DFT results

orthorhombic CoZr4N2 (Cmcm, orthorhombic)
functional: a learned potential, at 300 K with vibrations, on a structure that the potential relaxed and DFT didn't
finite-temperature volume V at 300 K (MLIP, vibrations included): 14.88 A^3/atom